Relaxed structures from a DFT study of La on Re's site at the I2 stacking fault on (0001) in Re (P63/mmc)

They can include metastable forms and reference structures, such as a clean host or a free molecule. Learned potentials proposed many of the starting structures, and made any amorphous part.

A guest at one site (LaRe143), relaxed in r2SCAN:
144
Lattice="8.2762 -4.7783 0 0 9.5565 0 -1.3794 -0.7964 26.7764" pbc="T T T"
Re 6.894 -3.984 2.215
Re 2.755 -1.593 2.218
Re 5.513 -1.596 2.207
Re 1.376 0.794 2.225
Re 4.135 0.794 2.216
Re 6.893 0.794 2.211
Re -0.002 3.182 2.218
Re 2.755 3.184 2.216
Re 5.515 3.184 2.21
Re 1.374 5.573 2.207
Re 4.134 5.573 2.211
Re -0.003 7.963 2.215
Re 4.144 -2.389 4.429
Re 6.897 -2.389 4.415
Re -0.004 -0.002 4.431
Re 2.761 -0.002 4.432
Re 5.52 -0.004 4.426
Re 1.379 2.392 4.432
Re 4.136 2.388 4.414
Re 6.891 2.389 4.429
Re 0.003 4.783 4.429
Re 2.756 4.782 4.426
Re 5.514 4.774 4.429
Re 1.38 7.168 4.415
Re 6.893 0.794 6.628
Re 4.134 5.572 6.628
Re 6.877 -3.98 6.674
Re 2.759 -1.611 6.674
Re 5.519 -1.599 6.663
Re 1.376 0.794 6.659
Re 4.152 0.798 6.674
Re -0.016 3.195 6.674
Re 2.767 3.197 6.674
Re 5.509 3.181 6.662
Re 1.375 5.58 6.663
Re -0.008 7.946 6.674
Re -0.051 -0.029 8.747
Re 2.808 -0.028 8.747
Re 1.379 2.446 8.747
Re 4.19 -2.402 8.878
Re 6.961 -2.426 8.939
Re 5.557 -0.037 8.877
Re 4.073 2.351 8.936
Re 6.844 2.374 8.878
Re 5.478 4.74 8.878
Re 0.015 4.83 8.878
Re 2.747 4.831 8.877
Re 1.379 7.242 8.939
Re 6.726 -3.975 11.14
Re 2.83 -1.74 11.142
Re 4.306 0.806 11.14
Re -0.091 3.321 11.142
Re 2.851 3.326 11.14
Re -0.08 7.812 11.14
Re 5.516 -1.594 11.162
La 1.378 0.796 11.21
Re 6.897 0.792 11.156
Re 5.515 3.184 11.163
Re 1.378 5.574 11.162
Re 4.135 5.577 11.156
Re 4.053 -0.745 13.319
Re 1.381 3.882 13.319
Re 6.988 4.034 13.318
Re 5.459 -3.146 13.412
Re 6.835 -0.768 13.413
Re 5.575 1.633 13.413
Re 4.202 4.012 13.413
Re 0.005 6.301 13.412
Re 2.752 6.304 13.413
Re 1.381 -0.913 13.577
Re -0.1 1.652 13.577
Re 2.861 1.652 13.577
Re 4.128 -2.38 15.638
Re 6.881 -2.382 15.649
Re 5.502 0.001 15.636
Re 6.903 2.399 15.639
Re 0.002 4.765 15.638
Re 2.752 4.764 15.636
Re 5.529 4.779 15.639
Re 1.377 7.15 15.649
Re -0.005 -0.003 15.678
Re 2.759 -0.001 15.676
Re 1.378 2.39 15.676
Re 4.152 2.397 15.65
Re 5.517 -3.188 17.872
Re 1.383 -0.802 17.878
Re 4.151 -0.799 17.895
Re 6.903 -0.788 17.87
Re -0.003 1.599 17.878
Re 2.769 1.598 17.88
Re 5.524 1.59 17.873
Re 1.384 3.995 17.895
Re 4.139 3.989 17.873
Re 6.89 3.978 17.894
Re -0.003 6.372 17.872
Re 2.769 6.372 17.87
Re 4.135 -2.39 20.086
Re 6.892 -2.386 20.096
Re 0.003 0.002 20.089
Re 2.758 0.003 20.089
Re 5.518 0.003 20.089
Re 1.381 2.388 20.089
Re 4.145 2.393 20.095
Re 6.9 2.389 20.089
Re -0.002 4.776 20.086
Re 2.762 4.777 20.089
Re 5.519 4.781 20.089
Re 1.38 7.162 20.096
Re 5.52 -3.183 22.32
Re 1.384 -0.795 22.321
Re 4.142 -0.794 22.314
Re 6.901 -0.795 22.323
Re 0.003 1.596 22.321
Re 2.764 1.596 22.321
Re 5.522 1.596 22.324
Re 1.384 3.984 22.314
Re 4.143 3.984 22.324
Re 6.901 3.984 22.315
Re 0.004 6.372 22.32
Re 2.762 6.374 22.323
Re 4.136 -2.39 24.542
Re 6.897 -2.392 24.538
Re 0 0 24.544
Re 2.758 0 24.541
Re 5.516 -0.002 24.536
Re 1.379 2.388 24.541
Re 4.138 2.389 24.54
Re 6.896 2.389 24.543
Re -0.002 4.777 24.542
Re 2.757 4.778 24.536
Re 5.517 4.778 24.543
Re 1.377 7.169 24.538
Re 2.76 -3.183 26.76
Re 5.519 -3.184 26.768
Re -1.377 -0.795 26.757
Re 1.381 -0.795 26.755
Re 4.14 -0.793 26.762
Re 0.002 1.593 26.755
Re 2.761 1.594 26.768
Re 5.521 1.593 26.761
Re -1.376 3.981 26.76
Re 1.384 3.982 26.762
Re 4.14 3.985 26.761
Re 0.002 6.372 26.768

A guest at one site (LaRe143), relaxed in r2SCAN:
144
Lattice="8.2762 -4.7783 0 0 9.5565 0 -1.3794 -0.7964 26.7764" pbc="T T T"
Re 6.892 -3.982 2.211
Re 2.756 -1.594 2.181
Re 5.509 -1.595 2.203
Re 1.38 0.797 2.209
Re 4.139 0.801 2.206
Re 6.897 0.789 2.206
Re -0.002 3.184 2.181
Re 2.763 3.184 2.206
Re 5.516 3.185 2.18
Re 1.373 5.569 2.203
Re 4.132 5.578 2.206
Re -0.003 7.96 2.211
Re 4.125 -2.379 4.439
Re 6.892 -2.373 4.434
Re 0.002 0.001 4.428
Re 2.775 -0.002 4.434
Re 5.519 0 4.413
Re 1.386 2.405 4.434
Re 4.153 2.398 4.441
Re 6.888 2.377 4.434
Re 0.002 4.762 4.439
Re 2.759 4.779 4.413
Re 5.503 4.776 4.434
Re 1.391 7.155 4.434
Re 6.839 -3.949 6.516
Re 1.438 0.83 6.518
Re 0 7.897 6.516
Re 5.475 -1.582 6.658
Re 4.169 0.826 6.655
Re 6.905 0.754 6.653
Re 2.8 3.197 6.655
Re 1.368 5.532 6.658
Re 4.105 5.603 6.653
Re 2.703 -1.562 6.753
Re -0.001 3.122 6.753
Re 5.574 3.218 6.755
Re 4.145 -2.391 8.913
Re 6.824 -2.294 8.909
La 0.002 0.001 8.943
Re 2.883 0.017 8.908
Re 5.522 0.001 8.907
Re 6.853 2.277 8.908
Re 4.132 2.386 8.913
Re 1.456 2.488 8.908
Re 0.002 4.785 8.913
Re 2.762 4.782 8.907
Re 5.398 4.797 8.908
Re 1.425 7.056 8.909
Re 2.671 -1.542 11.091
Re 0 3.084 11.091
Re 5.607 3.237 11.088
Re 5.457 -1.573 11.175
Re 6.907 0.731 11.178
Re 4.188 0.837 11.176
Re 2.819 3.209 11.176
Re 1.366 5.512 11.175
Re 4.087 5.616 11.178
Re 6.785 -3.917 11.33
Re 1.493 0.862 11.33
Re 0 7.834 11.33
Re 5.493 -3.173 13.408
Re 1.385 -0.798 13.444
Re 4.122 -0.794 13.38
Re 6.906 -0.815 13.382
Re 0.002 1.598 13.444
Re 2.785 1.608 13.411
Re 5.529 1.608 13.381
Re 1.373 3.966 13.38
Re 4.157 3.984 13.381
Re 6.893 3.979 13.443
Re -0.001 6.344 13.408
Re 2.748 6.388 13.382
Re 5.515 0 15.637
Re 6.895 2.383 15.649
Re 2.758 4.776 15.637
Re 5.511 4.779 15.649
Re 4.132 -2.386 15.658
Re 6.89 -2.387 15.652
Re -0.002 -0.001 15.665
Re 2.761 0 15.651
Re 1.381 2.391 15.651
Re 4.141 2.391 15.658
Re -0.001 4.771 15.658
Re 1.378 7.161 15.652
Re 5.519 -3.187 17.859
Re 1.384 -0.797 17.864
Re 4.143 -0.797 17.857
Re 6.897 -0.793 17.853
Re 0.002 1.597 17.864
Re 2.757 1.592 17.857
Re 5.515 1.591 17.858
Re 1.381 3.986 17.857
Re 4.135 3.981 17.858
Re 6.896 3.981 17.864
Re 0 6.373 17.859
Re 2.762 6.37 17.853
Re 4.135 -2.391 20.086
Re 6.895 -2.39 20.087
Re -0.002 -0.001 20.085
Re 2.757 0 20.091
Re 5.517 -0.001 20.092
Re 1.378 2.388 20.091
Re 4.137 2.389 20.082
Re 6.895 2.387 20.091
Re -0.003 4.776 20.086
Re 2.757 4.778 20.092
Re 5.515 4.777 20.091
Re 1.378 7.166 20.087
Re 5.521 -3.186 22.308
Re 1.381 -0.795 22.309
Re 4.141 -0.797 22.306
Re 6.901 -0.794 22.312
Re 0.002 1.594 22.309
Re 2.759 1.593 22.313
Re 5.517 1.595 22.309
Re 1.38 3.984 22.306
Re 4.14 3.981 22.309
Re 6.899 3.983 22.314
Re 0.001 6.374 22.308
Re 2.762 6.373 22.312
Re 4.139 -2.391 24.536
Re 6.896 -2.39 24.54
Re -0.003 -0.002 24.528
Re 2.756 -0.003 24.531
Re 5.513 -0.001 24.531
Re 1.375 2.389 24.531
Re 4.135 2.388 24.545
Re 6.894 2.387 24.524
Re -0.002 4.78 24.536
Re 2.756 4.775 24.531
Re 5.514 4.777 24.524
Re 1.378 7.167 24.54
Re 2.761 -3.185 26.751
Re 5.519 -3.185 26.764
Re -1.375 -0.794 26.765
Re 1.382 -0.795 26.764
Re 4.141 -0.794 26.759
Re 0.003 1.594 26.764
Re 2.759 1.593 26.752
Re 5.521 1.594 26.763
Re -1.378 3.984 26.751
Re 1.383 3.983 26.759
Re 4.141 3.984 26.763
Re 0.001 6.372 26.764

A guest at one site (LaRe143), relaxed in r2SCAN:
144
Lattice="8.2762 -4.7783 0 0 9.5565 0 -1.3794 -0.7964 26.7764" pbc="T T T"
Re 6.878 -3.985 2.206
Re 2.767 -1.608 2.205
Re 5.532 -1.604 2.221
Re 1.377 0.795 2.204
Re 4.154 0.794 2.206
Re 6.895 0.795 2.185
Re -0.009 3.2 2.205
Re 2.764 3.2 2.206
Re 5.498 3.174 2.223
Re 1.377 5.593 2.221
Re 4.136 5.574 2.185
Re -0.012 7.948 2.206
Re -0.067 -0.039 4.288
Re 2.827 -0.038 4.286
Re 1.38 2.467 4.286
Re 4.18 -2.405 4.429
Re 5.555 -0.027 4.428
Re 6.856 2.373 4.428
Re 0.007 4.822 4.429
Re 2.754 4.824 4.428
Re 5.483 4.751 4.428
Re 6.951 -2.419 4.52
Re 4.085 2.359 4.522
Re 1.38 7.229 4.52
La 1.379 0.796 6.61
Re 6.772 -3.999 6.696
Re 2.833 -1.69 6.698
Re 5.521 -1.597 6.69
Re 4.258 0.778 6.696
Re 6.895 0.794 6.698
Re 5.513 3.183 6.69
Re -0.047 3.299 6.698
Re 2.803 3.299 6.696
Re 1.378 5.579 6.69
Re 4.135 5.574 6.698
Re -0.077 7.864 6.696
Re 4.17 -2.393 8.937
Re 6.946 -2.416 8.87
Re 5.541 -0.021 8.938
Re 4.092 2.363 8.869
Re 6.868 2.384 8.938
Re 0.012 4.808 8.937
Re 2.752 4.809 8.938
Re 5.498 4.756 8.938
Re 1.381 7.223 8.87
Re -0.04 -0.023 9.048
Re 2.802 -0.023 9.05
Re 1.381 2.438 9.05
Re 6.887 -3.988 11.173
Re 2.767 -1.599 11.173
Re 5.535 -1.604 11.175
Re 1.379 0.796 11.214
Re 4.147 0.79 11.173
Re 6.896 0.797 11.186
Re -0.001 3.196 11.173
Re 2.758 3.196 11.173
Re 5.499 3.175 11.173
Re 1.378 5.596 11.175
Re 4.138 5.574 11.186
Re -0.01 7.958 11.173
Re 5.513 -3.185 13.406
Re 1.379 -0.802 13.401
Re 4.14 -0.797 13.391
Re 6.894 -0.792 13.404
Re -0.005 1.596 13.401
Re 2.766 1.597 13.404
Re 5.523 1.593 13.404
Re 1.379 3.984 13.391
Re 4.141 3.986 13.404
Re 6.896 3.981 13.39
Re -0.002 6.367 13.406
Re 2.761 6.366 13.404
Re 4.135 -2.389 15.636
Re 6.894 -2.389 15.644
Re -0.002 -0.001 15.636
Re 2.757 0 15.638
Re 5.515 0 15.639
Re 1.379 2.388 15.638
Re 4.14 2.39 15.643
Re 6.897 2.389 15.639
Re -0.001 4.776 15.636
Re 2.757 4.777 15.639
Re 5.517 4.779 15.639
Re 1.378 7.165 15.644
Re 5.518 -3.184 17.847
Re 2.761 1.594 17.849
Re 0.002 6.371 17.847
Re 1.381 -0.795 17.852
Re 4.139 -0.796 17.855
Re 6.899 -0.795 17.851
Re 0.002 1.593 17.852
Re 5.52 1.594 17.851
Re 1.38 3.982 17.855
Re 4.14 3.983 17.851
Re 6.899 3.983 17.855
Re 2.761 6.372 17.851
Re 4.137 -2.39 20.086
Re 6.896 -2.391 20.08
Re -0.001 -0.001 20.089
Re 2.758 0 20.08
Re 5.517 -0.002 20.077
Re 1.379 2.388 20.08
Re 4.138 2.389 20.086
Re 6.895 2.388 20.081
Re -0.001 4.778 20.086
Re 2.757 4.779 20.077
Re 5.516 4.778 20.081
Re 1.378 7.168 20.08
Re 5.52 -3.186 22.308
Re 1.383 -0.795 22.292
Re 4.141 -0.794 22.297
Re 6.898 -0.797 22.299
Re 0.003 1.595 22.292
Re 2.76 1.594 22.306
Re 5.521 1.593 22.299
Re 1.383 3.983 22.297
Re 4.14 3.985 22.299
Re 6.899 3.983 22.291
Re 0.001 6.373 22.308
Re 2.758 6.372 22.299
Re 4.134 -2.389 24.522
Re 6.895 -2.39 24.539
Re -0.003 -0.002 24.533
Re 2.756 -0.001 24.538
Re 5.515 -0.002 24.533
Re 1.377 2.387 24.538
Re 4.138 2.389 24.524
Re 6.894 2.388 24.539
Re -0.002 4.775 24.522
Re 2.755 4.777 24.533
Re 5.515 4.777 24.539
Re 1.377 7.166 24.539
Re 2.767 -3.185 26.748
Re 5.518 -3.185 26.729
Re 4.143 -0.801 26.746
Re 2.76 1.594 26.728
Re 5.513 1.594 26.747
Re -1.375 3.988 26.748
Re 1.378 3.989 26.746
Re 4.137 3.977 26.747
Re 0.001 6.371 26.729
Re -1.378 -0.796 26.756
Re 1.384 -0.796 26.757
Re 0.002 1.597 26.757

A guest at one site (LaRe143), relaxed in r2SCAN:
144
Lattice="8.2762 -4.7783 0 0 9.5565 0 -1.3794 -0.7964 26.7764" pbc="T T T"
Re 6.951 -2.418 0.059
Re 4.092 2.362 0.056
Re 1.381 7.229 0.059
Re 6.77 -4.003 2.229
Re 2.834 -1.688 2.231
Re 5.519 -1.596 2.226
La 1.372 0.792 2.214
Re 4.255 0.775 2.23
Re 6.895 0.794 2.228
Re 5.511 3.182 2.227
Re -0.045 3.298 2.231
Re 2.799 3.298 2.23
Re 1.378 5.577 2.226
Re 4.135 5.574 2.228
Re -0.082 7.865 2.229
Re 6.948 -2.419 4.399
Re 4.089 2.361 4.399
Re 1.379 7.227 4.399
Re 4.178 -2.401 4.484
Re 5.549 -0.028 4.485
Re 6.856 2.375 4.485
Re 0.009 4.819 4.484
Re 2.75 4.82 4.485
Re 5.485 4.75 4.485
Re -0.061 -0.035 4.616
Re 2.817 -0.031 4.617
Re 1.382 2.455 4.617
Re 6.88 -3.985 6.707
Re 2.766 -1.607 6.706
Re 5.532 -1.603 6.706
Re 1.377 0.795 6.717
Re 4.151 0.793 6.706
Re 6.896 0.796 6.729
Re -0.008 3.199 6.706
Re 2.762 3.198 6.706
Re 5.499 3.175 6.704
Re 1.378 5.592 6.706
Re 4.137 5.574 6.729
Re -0.011 7.951 6.707
Re 4.145 -2.387 8.931
Re 6.902 -2.39 8.946
Re -0.003 -0.002 8.927
Re 2.764 -0.001 8.928
Re 5.521 -0.004 8.931
Re 1.382 2.394 8.928
Re 4.138 2.389 8.946
Re 6.893 2.39 8.931
Re 0.005 4.783 8.931
Re 2.757 4.783 8.931
Re 5.516 4.774 8.931
Re 1.381 7.172 8.946
Re 6.897 -3.984 11.166
Re 2.76 -1.592 11.167
Re 5.518 -1.593 11.17
Re 1.379 0.796 11.163
Re 4.138 0.795 11.165
Re 6.897 0.796 11.17
Re 0.002 3.186 11.167
Re 2.758 3.186 11.165
Re 5.518 3.186 11.17
Re 1.38 5.575 11.17
Re 4.138 5.575 11.17
Re -0.001 7.965 11.166
Re 5.518 -3.186 13.38
Re 1.38 -0.794 13.386
Re 4.139 -0.796 13.385
Re 6.898 -0.798 13.385
Re 0.002 1.592 13.386
Re 2.76 1.594 13.383
Re 5.518 1.592 13.384
Re 1.38 3.982 13.385
Re 4.138 3.982 13.384
Re 6.897 3.982 13.386
Re 0 6.371 13.38
Re 2.758 6.373 13.385
Re 4.138 -2.389 15.629
Re 6.896 -2.391 15.625
Re 0 0 15.631
Re 2.757 0 15.627
Re 5.517 0 15.624
Re 1.378 2.388 15.627
Re 4.138 2.389 15.629
Re 6.896 2.389 15.628
Re 0 4.778 15.629
Re 2.758 4.778 15.624
Re 5.516 4.778 15.628
Re 1.378 7.167 15.625
Re 5.52 -3.185 17.846
Re 1.382 -0.794 17.829
Re 4.14 -0.795 17.835
Re 6.898 -0.797 17.833
Re 0.003 1.594 17.829
Re 2.762 1.595 17.845
Re 5.521 1.591 17.835
Re 1.382 3.983 17.835
Re 4.138 3.985 17.835
Re 6.899 3.983 17.826
Re 0.002 6.373 17.846
Re 2.759 6.372 17.833
Re 4.135 -2.388 20.063
Re 6.896 -2.39 20.074
Re -0.001 -0.001 20.074
Re 2.757 0 20.073
Re 5.517 -0.001 20.07
Re 1.379 2.388 20.073
Re 4.139 2.39 20.064
Re 6.896 2.389 20.074
Re -0.001 4.775 20.063
Re 2.758 4.779 20.07
Re 5.517 4.777 20.074
Re 1.379 7.167 20.074
Re 5.52 -3.185 22.263
Re 1.384 -0.795 22.294
Re 4.143 -0.8 22.286
Re 6.901 -0.791 22.288
Re 0.003 1.597 22.294
Re 2.763 1.595 22.266
Re 5.515 1.593 22.286
Re 1.379 3.988 22.286
Re 4.137 3.98 22.286
Re 6.898 3.982 22.294
Re 0.002 6.373 22.263
Re 2.766 6.372 22.288
Re 4.152 -2.399 24.531
Re 6.887 -2.378 24.522
Re -0.002 -0.001 24.515
Re 2.771 -0.003 24.523
Re 5.517 -0.001 24.502
Re 1.383 2.401 24.523
Re 4.118 2.378 24.532
Re 6.886 2.376 24.524
Re -0.002 4.796 24.531
Re 2.757 4.778 24.502
Re 5.5 4.776 24.524
Re 1.384 7.153 24.522
Re 1.442 -0.829 26.608
Re 0.003 1.663 26.608
Re 6.836 3.947 26.607
Re 2.799 -3.198 26.741
Re 4.173 -0.824 26.741
Re 5.479 1.578 26.739
Re -1.37 4.023 26.741
Re 1.373 4.026 26.741
Re 4.106 3.956 26.739

A guest at one site (LaRe143), relaxed in r2SCAN:
144
Lattice="8.2762 -4.7783 0 0 9.5565 0 -1.3794 -0.7964 26.7764" pbc="T T T"
La 0.009 0.005 0
Re 2.705 -1.565 2.162
Re -0.002 3.125 2.162
Re 5.562 3.211 2.165
Re 5.476 -1.58 2.256
Re 4.17 0.822 2.257
Re 6.904 0.753 2.255
Re 2.797 3.2 2.257
Re 1.37 5.533 2.256
Re 4.104 5.602 2.255
Re 6.835 -3.951 2.39
Re 1.439 0.831 2.39
Re -0.004 7.895 2.39
Re 4.121 -2.38 4.467
Re 6.889 -2.376 4.475
Re 0 0 4.483
Re 2.774 0.001 4.473
Re 5.517 -0.001 4.494
Re 1.388 2.402 4.473
Re 4.157 2.4 4.466
Re 6.891 2.375 4.473
Re 0 4.759 4.467
Re 2.758 4.778 4.494
Re 5.503 4.78 4.473
Re 1.387 7.155 4.475
Re 6.892 -3.982 6.703
Re 2.757 -1.594 6.737
Re 5.511 -1.593 6.711
Re 1.379 0.796 6.703
Re 4.138 0.799 6.712
Re 6.898 0.792 6.712
Re -0.002 3.184 6.737
Re 2.761 3.184 6.712
Re 5.514 3.183 6.734
Re 1.376 5.569 6.711
Re 4.134 5.578 6.712
Re -0.003 7.96 6.703
Re 4.14 -2.39 8.925
Re 6.897 -2.389 8.916
Re 0.001 0 8.912
Re 2.759 0.001 8.916
Re 5.518 0 8.921
Re 1.381 2.389 8.916
Re 4.138 2.389 8.924
Re 6.897 2.39 8.916
Re 0.001 4.78 8.925
Re 2.759 4.779 8.921
Re 5.518 4.779 8.916
Re 1.38 7.167 8.916
Re 6.899 -3.983 11.171
Re 2.76 -1.592 11.158
Re 5.52 -1.595 11.169
Re 1.38 0.797 11.173
Re 4.137 0.794 11.168
Re 6.897 0.799 11.169
Re 0.001 3.186 11.158
Re 2.756 3.186 11.168
Re 5.515 3.184 11.159
Re 1.379 5.578 11.169
Re 4.14 5.574 11.169
Re 0 7.966 11.171
Re 5.52 -3.189 13.38
Re 1.379 -0.795 13.377
Re 4.139 -0.798 13.378
Re 6.898 -0.797 13.381
Re 0.001 1.592 13.377
Re 2.759 1.593 13.382
Re 5.518 1.594 13.379
Re 1.378 3.983 13.378
Re 4.14 3.982 13.379
Re 6.897 3.982 13.381
Re -0.001 6.375 13.38
Re 2.759 6.373 13.381
Re 4.14 -2.389 15.618
Re 6.896 -2.39 15.624
Re -0.002 -0.001 15.61
Re 2.757 -0.003 15.617
Re 5.516 0.001 15.617
Re 1.376 2.389 15.617
Re 4.136 2.388 15.623
Re 6.895 2.389 15.611
Re 0.001 4.78 15.618
Re 2.759 4.776 15.617
Re 5.516 4.776 15.611
Re 1.378 7.167 15.624
Re 5.52 -3.184 17.839
Re 1.382 -0.795 17.84
Re 4.141 -0.796 17.834
Re 6.898 -0.792 17.828
Re 0.003 1.594 17.84
Re 2.759 1.593 17.828
Re 5.519 1.594 17.84
Re 1.381 3.984 17.834
Re 4.14 3.983 17.84
Re 6.9 3.984 17.842
Re 0.003 6.373 17.839
Re 2.763 6.37 17.828
Re 6.896 -2.392 20.038
Re 4.137 2.388 20.04
Re 1.376 7.168 20.038
Re 4.132 -2.39 20.058
Re 0.002 0.001 20.064
Re 2.761 0.005 20.057
Re 5.52 -0.006 20.057
Re 1.385 2.389 20.057
Re 6.894 2.386 20.064
Re -0.004 4.773 20.058
Re 2.754 4.783 20.057
Re 5.513 4.778 20.064
Re 5.512 -3.171 22.289
Re 1.395 -0.795 22.289
Re 4.138 -0.796 22.269
Re 6.898 -0.812 22.295
Re 0.009 1.606 22.289
Re 2.777 1.603 22.297
Re 5.513 1.581 22.29
Re 1.38 3.982 22.269
Re 4.126 3.984 22.29
Re 6.898 3.983 22.283
Re 0.009 6.359 22.289
Re 2.745 6.38 22.295
Re 0.061 0.035 24.38
Re 6.892 2.321 24.38
Re 5.456 4.808 24.38
Re 4.097 -2.378 24.512
Re 2.79 0.026 24.511
Re 5.525 -0.043 24.512
Re 1.418 2.403 24.511
Re -0.01 4.737 24.512
Re 2.725 4.806 24.512
Re 6.895 -2.45 24.6
Re 4.184 2.416 24.598
Re 1.326 7.196 24.6
Re 2.757 -3.184 26.77
Re 5.442 -3.091 26.768
Re 1.504 -0.775 26.77
Re 4.14 -0.796 26.769
Re 5.479 1.482 26.768
Re 2.765 1.596 26.769
Re 0.081 1.69 26.77
Re -1.379 3.98 26.77
Re 1.381 3.983 26.769
Re 4.023 4.004 26.768
Re 0.044 6.259 26.768
